rigid-ion Morse (force field) gives MgNi2O3 in P-3m1 (ε_biax = -2% in the (0001) plane) a lowest optical phonon at the zone centre (negative if imaginary) of 156.7 cm⁻¹. PET-OMAD-S (machine-learned potential) predicts that orthorhombic FeB4 (ε_biax = +3% in the (010) plane) has an energy relative to the unstrained cell of 18.55 meV/atom and a mean in-plane stress, positive in tension of 13.51 GPa.